Calculated properties

formula, symmetry, system, method, frequency of the lowest Γ-point optical mode (negative values denote imaginary frequencies) [cm-1]
ZrTi3O8, P2, at 5 GPa, MACE-MPA-0 (machine-learned potential), 101.6